[B3LYP-D4/C-PCM] the second transition state in the aqueous oxidation of the Si-Si bond of SiF3-Si(GeH3)3 (a cluster model of SiGe) by peracetic acid, 3 further explicit waters, etchant at 1 mol/L, multistep oxidation; at this point: Si-O forms, Si-Si breaks, O-O breaks and H transfer: distance between the central Si and the leaving Si = 2.419 Å, magnitude of the imaginary vibrational frequency = 420 cm-1
[HSE06] alpha-quartz SiO2, Mg substitutional on Si adjacent to a Cu interstitial (Mg_Si–Cu_i), charge +2, spin 3/2, about C1 symmetry, nucleus: Cu with 3 O at 1.85 to 1.94 Å, part of the defect, 3.95 Å from the atom with the most spin: spin-up minus spin-down electron count in the atom's Voronoi cell = 0.769 electrons, l = 0 projected spin population in the atom's PAW sphere = 0.011 electrons, integrated p spin density inside the atomic PAW sphere = 0.008 electrons, atomic d spin population ρd (PAW sphere) = 0.742 electrons